{"formula": "orthorhombic hafnia (HfO₂)", "sg": "Pca2₁", "case": "(Sr_Hf + Vac_O) complex, charge +1, spin 1/2, on the O site with 3 Hf at a mean 2.10 Å, about C1 symmetry, nucleus: Hf with 8 O at 2.05 to 2.81 Å, 2.81 Å from the atom with the most spin", "xc": "PBEsol on HSE06 geometries", "remark": "this charge is never the stable one; the electron may be partly the host's own; the isotropic part lacks core polarization", "isotropic ¹⁷⁷Hf hyperfine coupling a [MHz]": -7.32, "axial ¹⁷⁷Hf hyperfine coupling b (A∥ = a + 2b) [MHz]": -0.26}